Calculated properties

Within a model fitted to full electron-phonon transport (PBEsol, on bands fitted to HSE06's), KAgO (I4/mmm, No. 139) (carriers: holes) is found to have a maximum p-type power factor (direction-averaged, from a model fitted to full matrix elements) of 4.0 μW/(cm K²).

LaHSe (P6̄m2, No. 187) (carriers: holes) was studied in a model fitted to full electron-phonon transport (PBEsol, on bands fitted to HSE06's, with spin-orbit coupling), where its maximum p-type power factor (direction-averaged, from a model fitted to full matrix elements) equals 7.4 μW/(cm K²).

Within a model fitted to full electron-phonon transport (PBEsol, on bands fitted to HSE06's, with spin-orbit coupling), plumbous iodide (P6₃/mmc, No. 194) (carriers: holes) is found to have a maximum p-type power factor (direction-averaged, from a model fitted to full matrix elements) of 2.4 μW/(cm K²).

Within a model fitted to full electron-phonon transport (PBEsol, on bands fitted to HSE06's, with spin-orbit coupling), K2HgO2 (I4/mmm) (carriers: holes) is found to have a maximum p-type power factor (direction-averaged, from a model fitted to full matrix elements) of 2.0 μW/(cm K²).

CsAu3S2 (P-3m1) (carriers: holes) was studied in a model fitted to full electron-phonon transport (PBEsol, on bands fitted to HSE06's, with spin-orbit coupling), where its maximum p-type power factor (direction-averaged, from a model fitted to full matrix elements) equals 5.6 μW/(cm K²).

Ra2AgBi (Fm-3m) (carriers: holes) was studied in a model fitted to full electron-phonon transport (PBEsol, on bands fitted to HSE06's, with spin-orbit coupling), where its maximum p-type power factor (direction-averaged, from a model fitted to full matrix elements) equals 37 μW/(cm K²).

Within a model fitted to full electron-phonon transport (PBEsol, on bands fitted to HSE06's, with spin-orbit coupling), half-Heusler NaMgP (F4̄3m, No. 216) (carriers: holes) is found to have a maximum p-type power factor (direction-averaged, from a model fitted to full matrix elements) of 16 μW/(cm K²).